TlSrKCl6 [P312] was studied in hybrid DFT (HSE06), where its theoretical Eg^dir equals 3.823 eV. Rh3Ca2P [R-3m] was studied in DFT-PBEsol, where its bulk modulus B equals 138 GPa. Al3BPAsSb2 [Amm2] was studied in DFT (r2SCAN), where its crystallographic density Dx equals 4.005 g cm⁻³, its mean nearest-neighbour distance equals 2.361 Å, its a-axis lattice constant equals 3.979 Å, its unit cell dimension b equals 8.054 Å, its length of lattice vector c equals 11.41 Å and its average distance from the B site to its 4 nearest neighbors equals 2.312 Å. Within DFT (r2SCAN), Mg2CaTe3 [Cmcm] is found to have a volume per atom of 34 Å^3/atom. RbK2TlI4 [P2/m] was studied in hybrid DFT (HSE06), where its E_f equals -1.5 eV per atom. AsGa3N4 [R3m] (on the lattice of InGa3N4) was studied in DFT-PBEsol, where its lowest zone-centre optic mode frequency (negative when imaginary) equals -63.89 1/cm. GaZn2Rh [P63/mmc] was studied in hybrid DFT (HSE06), where its DOS within ~0.2 eV of EF equals 0.384 states/eV per atom. Sr2PtO4 [Cmmm] was studied in DFT-PBEsol (remark: doubtful), where its relative permittivity εr (electronic contribution, averaged over directions) equals 4.345 and its isotropically averaged refractive index n(λ → ∞) equals 2.084. TlHF2 [R-3m] (-1% uniaxial strain along [0001]) was studied in DFT (r2SCAN) (remark: doubtful: two programs disagree under PBEsol), where its static k value equals 20. Rb2ZnGeSe4 [I-42m] (-3% biaxial strain in the (100) plane, other dimensions held) was studied in DFT (LDA), where its theoretical Eg^dir equals 1.857 eV. Within hybrid DFT (HSE06), Sr3Ba3B2P2O6 [P-6m2] (remark: doubtful: it includes the strain energy of another functional's geometry) is found to have an excess enthalpy over a mechanical mixture of P63/mmc Sr3BPO3 and P63/mmc Ba3BPO3 of 15.61 meV per atom. Within SCAN, Cu3Au-type SnPt3 is found to have a DOS within ~0.2 eV of EF of 0.293 states/eV per atom and a mean Fermi velocity ⟨vF⟩ of 3.455 10⁵ m/s. Within DFT-PBEsol, Hf2GeTiO8 [Cmmm] is found to have an E_f of -3.0 eV per atom. Ga6ZnSiN8 [P-42m] was studied in DFT-PBEsol, where its average electron effective mass equals 0.18 m₀. Within PET-OMat-S (machine-learned potential), InLaAl2Si [I4mm] (remark: doubtful: it relaxed to a cell whose proportions differ from the given one's by over 8%) is found to have a lowest zone-centre optic mode frequency (negative when imaginary) of 97.58 1/cm. Within DFT (r2SCAN), In7As2Sb5 [R3m] (-1.5% uniaxial strain along [11-20]) is found to have a lowest zone-centre optic mode frequency (negative when imaginary) of 21.01 1/cm.